DFT results

According to RPBE ΔSCF on r2SCAN+rVV10 geometries, a C atom (bonded to 3 H and N; one of 2 alike) of intact adsorbed 1,3-dimethylimidazol-2-ylidene on H/Ru(0001) (1 ML, fcc hollow) (surface coverage 0.99 nm⁻²) (remark: not checked against measurements; at best metastable, as a reacted form is lower; the hole is probably overscreened in this small cell) has a core-level C 1s binding-energy shift (relative to C bonded to 3 H and N in gaseous IMe, after adding the adsorbate-free surface's work function) of -0.63 eV.
At the PBEsol ΔSCF on r2SCAN+rVV10 geometries level, a C atom (bonded to 3 H and Al; one of 5 alike) of intact adsorbed Al2Me6 on silanol-terminated SiO2 (α-cristobalite, (101) face) with 4.9 single ≡Si–OH sites per nm² (surface coverage 0.61 nm⁻²) (remark: not checked against measurements; partly dissociated, with a bond stretched by over 18%) shows a core-level C 1s binding-energy shift (relative to C bonded to 3 H and Al in gaseous Al2Me6) of -0.55 eV.